With DFT-PBEsol, we obtain for BiMgKBr₆ in #149 an atomic volume of 34.8 Å^3/atom.
Calculations on YFrSe₂ in #166 with DFT-r2SCAN yield a mh* (harmonic average over directions) of 0.500 m₀.
Calculations on PtRhMoTa in #47 with DFT-r2SCAN yield a density of states within about 0.2 eV of the Fermi energy of 0.467 states/eV per atom and a Fermi-surface average of vF of 6.411 10⁵ m/s.
With DFT-r2SCAN, we obtain for PtLaSbO₆ in #149 ((0001) biaxial strain, ε = +1.6%) a frequency of the lowest Γ-point optical mode (negative values denote imaginary frequencies) of 116.4 cm-1, a relative permittivity εr (electronic contribution, averaged over directions) of 4.607, a direction-averaged n(0) of 2.146 and a birefringence Δn (ne − no) of -0.253.
With DFT-PBEsol, we obtain for NbHfC in #69 a ΔEf of -0.24 eV/atom.
With HSEsol, we obtain for TiCuAl2 in I-4m2 a bulk modulus B0 of 122 GPa.
Calculations on SnCu₂Te₃ in #44 (ε_biax = +1.6% in the (001) plane, all other strains zero) with LAK yield a density of states within about 0.2 eV of the Fermi energy of 0.082 states/eV per atom.
Calculations on AlB3P3As in Pm with DFT-r2SCAN yield an isotropic aggregate VP of 9.051 km/s, a polycrystalline shear wave velocity of 5.640 km/s and a Debye temperature from elastic constants of 762.5 K.
Calculations on Hg₂BeSe₃ in #36 with MACE-MPA-0+D3(BJ) (machine-learned potential) yield a ΔEf of -0.38 eV/atom.
With DFT-HSE06, we obtain for Co₄Nb₃TaSi₄ in #215 a ΔEf of -0.55 eV/atom.
Calculations on AlIn₅Sb₃As₃ in #156 with DFT-PBEsol yield a bulk modulus B0 of 49 GPa.
Calculations on LiNiRhTa in #119 with DFT-HSE06 (remark: without LO-TO splitting) yield a maximum zone-center phonon frequency (no LO-TO splitting) of 496 cm-1.